compound; symmetry; system; theory; remark; result; expt.
B2 LuAu; Pm-3m; +2% biaxial strain in the (001) plane; WC; -; theoretical bandgap energy 0.00 eV; unstrained LuAu (CsCl type, Pm-3m): band gap 0 eV (a metal, no gap)
GeSb2Se2Te2; -; 2D form, ε_biax = +3.6% in plane; HSE06@PBE; doubtful: the step to a band edge, which was taken from another method's bands, may not hold here; E_vac − E_VBM 6.27 eV; -